crystal & symmetry & functional & formation enthalpy [eV/atom] & measured \\
\hline
tetragonal NaYS$_{4}$ & P4/nbm & rev-vdW-DF2 & -1.29 & - \\
tetragonal Zr$_{6}$CuAu$_{2}$ & I4/mmm & r2SCAN & -0.34 & - \\
tetragonal Ti$_{2}$PdAl$_{8}$ & P4/mmm & r2SCAN & -0.45 & - \\
orthorhombic Ti$_{3}$AgAu$_{2}$Al$_{3}$ & Cmcm & r2SCAN & -0.43 & - \\
hexagonal Ti$_{4}$SnC$_{3}$ & P6$_{3}$/mmc & r2SCAN & -0.91 & - \\
hexagonal Sc$_{2}$TaCO$_{2}$ & P6$_{3}$/mmc & r2SCAN & -1.83 & - \\
tetragonal Ta$_{3}$Mo$_{2}$Ni$_{4}$ & I4/mmm & r2SCAN & -0.25 & - \\
orthorhombic La$_{2}$WN$_{3}$ & Immm & r2SCAN & -1.27 & - \\
CsOs12Si10As2 & P4/mmm & r2SCAN & -0.30 & - \\
rhombohedral MgPoF$_{6}$ & R$\bar{3}$ & r2SCAN & -2.88 & - \\
hexagonal Be$_{7}$O$_{6}$S & P6$_{3}$ & r²SCAN+rVV10 & -2.61 & - \\
orthorhombic Li$_{2}$Te & Pnma & r²SCAN+rVV10 & -1.14 & Li2Te (Fm-3m): formation enthalpy = -355.64 kJ/mol, or -1.2287 eV/atom (298.15 K) \\
orthorhombic K$_{3}$Na$_{2}$In$_{4}$I$_{9}$ & Immm & r²SCAN+rVV10 & -1.10 & - \\
MoSbAs22Te12Se24 & Pm & r²SCAN+rVV10 & -0.11 & - \\
rock-salt LaO & - & r²SCAN+rVV10 & -3.13 & - \\
orthorhombic SrV$_{2}$O(PO$_{4}$)$_{2}$ & Pnma & r²SCAN+U & -2.79 & - \\
monoclinic Li$_{4}$Ca$_{3}$AlPN$_{6}$ & Cm & r2SCAN & -1.09 & - \\
monoclinic Sc$_{3}$Ge$_{6}$SbTe$_{12}$ & C2/m & r²SCAN+rVV10 & -0.50 & - \\
orthorhombic Ca$_{3}$Y$_{3}$Ir$_{4}$Ge$_{2}$Si$_{4}$ & Amm2 & r2SCAN & -0.96 & - \\
Hf3SiB4 & Pmmm & r2SCAN & -0.78 & - \\
Sc7ZrN8 & Fm-3m & r2SCAN & -2.18 & - \\
CH3NH3TlGe2Cl6 & P1 & r²SCAN+rVV10 & -0.75 & - \\
Li2Sr2AgAsTe2 & P63/mmc & r²SCAN+rVV10 & -1.29 & - \\
W2NiPt3 & C2/m & r2SCAN & -0.16 & - \\